orthorhombic SnPt$_2$Sr$_5$ (Fmmm, No. 69), $\mathrm{Ag_{Pt}}$ defect, site fraction 1/8 by r²SCAN => cell parameter a 11.74 Å, b lattice parameter 11.72 Å, c-axis length 15.39 Å, mean dopant–nearest-neighbour distance 2.788 Å, relative change in volume per atom 1.164 %
monoclinic Cr$_3$Zn$_2$O$_8$ (100) surface (C2/m, No. 12), 9.5 Å thick by GGA-PBEsol => electron work function 5.30 eV
tetragonal InPt$_4$ (100) surface (I4/m, No. 87), 12.5 Å thick by r²SCAN => calculated bandgap 0.00 eV
cubic Cr$_3$W (110) surface (Fm$\bar{3}$m, No. 225), 6.2 Å thick by GGA-PBEsol (remark: doubtful) => net spin moment 0.07 μB per atom
rhombohedral In$_2$Au$_2$Ni$_3$ (0001) surface (R$\bar{3}$m, No. 166), 13.3 Å thick by r²SCAN => electron work function 4.51 eV
cubic OsSr$_2$H$_6$ (110) surface (Fm$\bar{3}$m, No. 225), 8.0 Å thick by GGA-PBEsol => EA 2.17 eV
tetragonal GaBP$_2$ (P$\bar{4}$m2, No. 115), $\mathrm{Si_{P}}$ defect, site fraction 1/16 by HSE (remark: doubtful) => M$_{tot}$ per cell 0.000 μB, largest on-site spin moment 0.000 μB
rhombohedral Ti$_2$GeN (R$\bar{3}$m, No. 166), $\mathrm{Si_{Ge}}$ defect, site fraction 1/7 by r²SCAN => substitution energy E$_{sub}$ 0.10 eV
monoclinic SnCaBr$_4$ (C2/m, No. 12), neutral $\mathrm{Ca_{i}}$ defect, supercell size: 36 atoms by r2SCAN+rVV10 => largest atomic shift in the host crystal 2.563 Å
tetragonal Ni$_{12}$Y (I4/mmm, No. 139), neutral $\mathrm{H_{i}}$ defect, supercell size: 26 atoms by GGA-PBEsol => DOS near E$_F$ (about ±0.4 eV) 1.511 states/eV per atom, spin polarization near E$_F$ -45.28 %, M$_{tot}$ per cell 9.917 μB, largest on-site spin moment 0.490 μB
NiRh$_2$Cs$_2$S$_4$, (110)-oriented slab, approximately 8 Å thick, indexed in the ordered unit cell, with Se on the outermost S sites by HSE => electron work function 3.81 eV
Ca2Pd3Sb (P63/mmc) by GGA-PBEsol => elastic modulus C$_{33}$ 178.7 GPa, elastic modulus C$_{44}$ 29.92 GPa, isotropic Poisson ratio (VRH) 0.314, aggregate compressional wave velocity V$_P$ 4.561 km s⁻¹, aggregate shear-wave velocity V$_S$ 2.374 km s⁻¹, θ$_D$ from elastic constants 293.7 K
hexagonal Ir$_3$Mo (P6$_3$/mmc, No. 194), $\mathrm{Pt_{Ir}}$ defect, site fraction 1/18 by r2SCAN+SOC (remark: doubtful: it includes the strain energy of another functional's geometry) => substitution energy E$_{sub}$ 0.39 eV
hexagonal Au$_2$InSb (11$\bar{2}$0) surface (P$\bar{6}$m2, No. 187), 8.6 Å thick by DFT-LDA (remark: doubtful) => DOS near E$_F$ (about ±0.2 eV) 0.516 states/eV per atom
tetragonal Ni$_9$CoZr$_2$ (P4/mmm, No. 123), neutral $\mathrm{V_{Zr}}$ defect, supercell size: 48 atoms by r²SCAN => DOS near E$_F$ (about ±0.4 eV) 0.718 states/eV per atom, spin polarization near E$_F$ -62.87 %, largest on-site spin moment 2.248 μB
tetragonal ScY$_2$Te$_2$ (101) surface (P4/mbm, No. 127), 12.4 Å thick by BEEF-vdW => electron work function 3.54 eV